{"compound": "AuMgRbSe2", "space_group": "Cmme", "method": "WC", "enthalpy of formation [eV atom⁻¹]": -0.9}
{"compound": "La2Ge2Se", "space_group": "R-3m", "system": "sheared by +0.75% between the [0001] and [11-20] axes", "method": "PET-OMat-S (machine-learned potential)", "energy relative to the unstrained structure [meV/atom]": 0.190, "shear stress [GPa]": 0.303}
{"compound": "InZnSr4", "space_group": "P4/mmm", "system": "-2.4% strain applied along the [001] axis", "method": "DFT (PBEsol)", "density of states within about 0.2 eV of the Fermi energy [states/eV per atom]": 0.715, "energy relative to the unstrained structure [meV/atom]": 1.653, "uniaxial stress (tension positive) [GPa]": -0.625}
{"compound": "Ir3Cu3V2", "space_group": "P-6m2", "method": "HSE12s", "density of states within about 0.2 eV of the Fermi energy [states/eV per atom]": 0.394}
{"compound": "AlAgAu2", "space_group": "P4/mmm", "method": "hybrid DFT (HSE06)", "enthalpy of formation [eV atom⁻¹]": -0.3}
{"compound": "strontium pyrophosphate", "space_group": "C2/m", "system": "sheared by +1.12% between the [001] and [010] axes", "method": "TASK", "theoretical smallest direct gap [eV]": 8.212}
{"compound": "GeSiO4", "space_group": "Cc", "method": "HLE16", "⟨ε_∞⟩": 2.179, "n_∞ (orientational average)": 1.476}
{"compound": "Ge9Si", "space_group": "R3m", "method": "DFT (LDA)", "remark": "without LO-TO splitting", "highest phonon wavenumber at q = 0 (without LO–TO splitting) [cm-1]": 399}
{"compound": "CoRh2Hf", "space_group": "P4/mmm", "method": "DFT (PBEsol)", "density of states within about 0.2 eV of the Fermi energy [states/eV per atom]": 1.151, "average Fermi velocity [10⁵ m/s]": 3.225, "near-E_F spin polarization [%]": -22.17, "polycrystalline shear modulus in the Voigt-Reuss-Hill approximation [GPa]": 112.5, "Young's modulus (Voigt–Reuss–Hill average) [GPa]": 289.7, "C11 [GPa]": 311.5}
{"compound": "CdZnS2", "space_group": "P3m1", "system": "-1% biaxial strain in the (0001) plane", "method": "DFT (r2SCAN)", "theoretical smallest direct gap [eV]": 1.851}
{"compound": "SnAg2Au", "space_group": "P4/mmm", "method": "hybrid DFT (HSE06)", "Debye characteristic temperature from elastic data [K]": 172.3}
{"compound": "In4SSe3Te2", "space_group": "R3m", "method": "r²SCAN+D3(BJ)", "cell volume per atom [Å³ per atom]": 27}
{"compound": "LiAu", "space_group": "P4/mmm", "system": "3 + 3 superlattice", "method": "DFT (PBEsol)", "cell volume per atom [Å³ per atom]": 16}
{"compound": "YPdZnGe2", "space_group": "I-4m2", "method": "BEEF-vdW", "enthalpy of formation [eV atom⁻¹]": -0.6}
{"compound": "Bi2MgO6", "space_group": "P-31m", "method": "vdW-DF-C09", "polycrystalline shear modulus in the Voigt-Reuss-Hill approximation [GPa]": 45.00, "Young's modulus (Voigt–Reuss–Hill average) [GPa]": 117.8, "C11 [GPa]": 201.7, "C12 [GPa]": 106.6, "C13 [GPa]": 70.58, "C33 [GPa]": 102.4}
{"compound": "strontium metatantalate", "space_group": "P4/mmm", "method": "evGW0@PBEsol", "theoretical electronic band gap [eV]": 3.8, "experimental value": "SrTa2O6 (orthorhombic, Pnma): band gap = 4.4 eV"}